DFT results

With LDA, we obtain for SrMgAuSi₂ [I4̄m2, No. 119] a calculated band-gap energy of 0.00 eV.

Calculations on Ti₄MgC₂P [P6̄m2, No. 187] with r2SCAN yield a 300 K lattice-scattering resistivity in the basal plane of 22.36 uOhm cm, a 300 K lattice-scattering resistivity along c of 128.1 uOhm cm, an electron-phonon coupling strength λ of 0.383 and an electron mean free path at 300 K of 4.771 nm.

Calculations on NaAgF₂ [P2₁/m, No. 11] (under uniaxial strain of +1% in the [100] direction) with DD-RSH-CAM yield a calculated band-gap energy of 5.58 eV.

Calculations on ordered Hf₀.₇₅Zr₀.₂₅C [Pm3̄m, No. 221] with vdW-DF-cx yield a DOS within ~0.4 eV of EF of 0.147 states/eV per atom.

With SG4, we obtain for CaMgAu₂Sn [F222, No. 22] a V/N of 22.5 Å³ per atom.

Calculations on MgTiO3 [C2/m] with r2SCAN yield a ρ_calc of 3.479 g/cm^3, a ⟨dNN⟩ of 1.855 angstrom, a cell length a of 12.76 angstrom, a b of 3.165 angstrom, a cell parameter along the c axis of 5.809 angstrom and a conventional unit cell angle β of 102.0 deg. Experiment gives MgTiO3 (geikielite, rhombohedral, R-3) a density of 3.896 g/cm³ (X-ray).

With MS0, we obtain for Ti₂Mg [I4/mmm, No. 139] a V/N of 18.9 Å³ per atom.

With r2SCAN, we obtain for NaLi₂BiI₆ [R3, No. 146] (+3% biaxial strain parallel to (0001), zero out-of-plane strain) a strain energy per atom of 7.130 meV/atom and an average of the two in-plane principal stresses (tension taken as positive) of 0.973 GPa.

With PET-MAD-S 1.6 (machine-learned potential), we obtain for TiTaMo₄ [Cmmm, No. 65] a V/N of 16.2 Å³ per atom.

Calculations on HfZrMoZn [P4mm, No. 99] with PBEsol yield an electron-phonon resistivity at 300 K of 28.6 uOhm cm.

With HISS, we obtain for sodium iodate (NaIO₃) [P6₃, No. 173] a calculated minimum direct energy gap of 6.314 eV.

With PET-OMAD-S (machine-learned potential), we obtain for Ir₃PtSi₄ [P4/mmm, No. 123] a c44 of 19.26 GPa, a Poisson's ratio (Voigt–Reuss–Hill average) of 0.425, a polycrystalline longitudinal elastic wave velocity vl of 4.608 km s⁻¹, a polycrystalline transverse sound velocity of 1.666 km s⁻¹ and a ΘD (elastic) of 237.5 K.

Calculations on CdHg3STe3 [Amm2] (+1.6% biaxial strain in the (001) plane) with r2SCAN yield a V/N of 33.1 Å³ per atom.

With r2SCAN, we obtain for sodium lanthanum sulfide (NaLaS₂) [R3̄m, No. 166] a V/N of 25.6 Å³ per atom.

Calculations on W₃V [Cmcm, No. 63] (in the Nb₃V lattice) with PBEsol yield an electron-phonon coupling strength λ of 0.198 and an electron mean free path at 300 K of 18.52 nm.

With PBEsol, we obtain for V₃Cu₂ [I4/mmm, No. 139] a DOS within ~0.2 eV of EF of 0.733 states/eV per atom, an arithmetic mean of the Voigt and Reuss shear moduli of 72.40 GPa, an E_Hill of 192.8 GPa, a c11 of 267.3 GPa, a c12 of 169.8 GPa and a c13 of 135.8 GPa.